When As_P (site 3 of 3) in InAl4P3Sb2 (space group #8) (1 in 9) is calculated with r²SCAN, the energy of substitution is 0.1 eV.